First-principles data

With HSE06 on r2SCAN geometries, we obtain for an O atom (neighbours Zn at 1.90 Å (which has 4 O), In at 2.13 Å (5 O), In at 2.15 Å (6 O); 2.57 Å from the defect) at interstitial H (charge -1; as H on metal; nearest metals Zn at 1.6 Å, In at 2.1 Å, In at 2.9 Å, In at 3.0 Å and In at 3.1 Å) in a-InGaZnO (In:Ga:Zn = 4:2:3) (remark: such values missed their lab check; a learned potential made the glass; usually not the lowest form at this charge) a C_Q(¹⁷O) of 4.76 MHz and a quadrupolar asymmetry parameter η_Q of 0.64. Calculations on the reaction Al(SCH3)* + CH3SH(g) → Al(SCH3)2* + H* (on O) at a top Al atom (originally bonded to 3 O) on bare (0001) surface of α-Al2O3 (1.37 nm² surface cell) with RPBE//r2SCAN+rVV10 (remark: not checked against measurements) yield a ΔE of ligand uptake of -1.32 eV. Calculations on the Cr solute–vacancy exchange jump into a neighboring Ta site of tantalum (Ta) (Im-3m) (2.86 Å hop along (0.5, 0.5, 0.5) in fractional coordinates) with r2SCAN + a wind-force scattering model (remark: this method missed its lab check; the functionals differ widely; its sign is often wrong in transition metals) yield a K (= Z*_w·ρ, j ∥ jump direction, negative along the electron flow) of 66 μΩ cm. Calculations on H2O + SiH(OH)2(OSiH3) → SiH3(OH) + SiH(OH)3 (in water) (1 M undissociated species in pure water, implicit solvent only) with LC-ωPBE-D3(BJ)/SMD//B3LYP-D4 (remark: checked against only a few measurements) yield a Δ_rG(25 °C) of 5.9 kJ mol⁻¹. Calculations on the reaction Hf* + 4 F* + 3 Al(CH3)3(g) → Hf vacancy + HfF(CH3)3(g) + 3 AlF(CH3)2(g) at a top Hf atom (originally bonded to 5 F and 1 O) on amorphous HfO2 with 6.7×10¹⁴ F atoms/cm² (1.19 nm² surface cell) with ωB97M-V//r2SCAN+rVV10 (remark: r2SCAN+rVV10 missed its lab check on which materials etch; one patch of a glass that a learned potential made; the surface is metastable, as it has a lower form) yield an overall energy of reaction per atom etched of 5.17 eV. Calculations on the gas-phase reaction [SnEt2]2 → 2 SnEt2 with ωB97M-V//PBE0-D3(BJ) yield a reaction enthalpy for dissociation at 298 K of 124.7 kJ mol⁻¹, a ΔG_r at 298 K and 1 bar of 72 kJ mol⁻¹, a ΔG_r at 500 K and 1 bar of 34 kJ mol⁻¹ and a ΔG_r at 700 K and 1 bar of -4 kJ mol⁻¹. Calculations on N on O's site next to N on O's site in alpha-quartz SiO2 (P3221) (charge -1, spin 1/2, about C1 symmetry, nucleus: O with 2 Si at 1.59 to 1.65 Å, 2.73 Å from the atom with the most spin) with HSE06 (remark: HSE06, which gave the structure, may spread the hole too far) yield a ¹⁷O A-tensor eigenvalue of smallest magnitude of 0.41 MHz, a ¹⁷O HFC principal value A_ii (second largest in magnitude) of 3.64 MHz, a ¹⁷O principal hyperfine coupling constant (largest in magnitude) of 4.32 MHz and a core-polarization contribution to the ¹⁷O isotropic hyperfine coupling constant of 0.85 MHz. Calculations on the gas-phase reaction SnH3(OtBu) → SnH2(OtBu) + H with a collision-limit estimate on PBE0-D3(BJ) (remark: not checked against measurements) yield an upper-limit estimate of log10(k_∞ / s⁻¹) at T = 200 °C of -15.9, an upper-limit estimate of log10(k_∞ / s⁻¹) at T = 300 °C of -10.1 and an upper-limit estimate of log10(k_∞ / s⁻¹) at T = 400 °C of -6.1. Calculations on an interface-adjacent O vacancy in the Al2O3/4H-SiC(0001) heterostructure (1.8 Å from the C-face 4H-SiC (000-1) interface (interface 2) into the amorphous Al2O3, bonded to 3 Al) with HISS (remark: one site in one model; not converged with the cell's size; the same calculation in HSE06 missed its lab check) yield a defect effective U parameter centered on charge state -1 of 0.59 eV. With r2SCAN with HSE06 band edges, we obtain for an Ag-for-Zn substitution in zinc-blende ZnSe (F-43m) (using elemental reference phases for the atomic chemical potentials) (remark: not checked against measurements) a formation energy for E_F in the middle of the band gap of 1.80 eV and a favoured charge state with the Fermi energy at the middle of the band gap of -1 e. Calculations on gaseous HfCl(OMe)2 (name: chlorodimethoxohafnium) with B2GP-PLYP-D3(BJ)//ωB97X-D3(BJ) (remark: not checked against measurements) yield a vertical IE of 6.72 eV, an adiabatic ionization potential of 6.46 eV, a VEA of 0.60 eV, an adiabatic electron affinity (EA_a) of 0.64 eV and a vertical electron detachment energy of the anion of 0.70 eV. Calculations on one Ru atom on free-standing single-layer h-BN with an SW (55-77) defect (adsorbed from below) with r2SCAN+rVV10 (remark: the atom heals the defect) yield a Ru Bader charge of 0.23 e, a Hirshfeld moment on Ru of 1.85 μ_B, a spin moment of the whole cell (N↑ − N↓) of 2 μ_B, a shortest Ru-B distance of 2.29 Å and a shortest Ru-N distance of 2.36 Å.